First-principles data

Within r²SCAN, a thin (001)-oriented layer of TiRh (t ≈ 8 Å, outermost Rh atoms replaced with Au) is found to have a magnetic moment per atom of 0.10 μ_B/atom. Within r²SCAN, a (10-10)-oriented ScS surface (space group P6_3/mmc, #194) (6.1 Å thick) is found to have a surface energy of 0.94 J/m².